Calculated properties

Calculations on polar orthorhombic (Pca21) Hf0.5Zr0.5O2 with Ba on 3.12% of the cation sites and compensating vacancies on 1.56% of the O sites (clamped to the polar phase's (001) plane at -2% biaxial strain, in its own lowest orientation, one quasi-random Zr16Hf15BaO63 cell) with r2SCAN+rVV10 yield a mean Bader charge on Ba atoms of 1.53 e, a mean Bader charge on Hf atoms of 2.72 e, a mean Bader charge on Zr atoms of 2.68 e and a mean Bader charge on O atoms of -1.35 e.